Computed values

Rb2Na2HgP2 [R-3m, rhombohedral] | PET-MAD-S 1.6+D3(BJ) (machine-learned potential) | elastic constant C44: 2.07 GPa | Poisson's ratio (Hill average): 0.373 | longitudinal speed of sound in a polycrystal: 2.751 km/s | transverse speed of sound in a polycrystal: 1.238 km/s | elastic Debye temperature: 130.6 K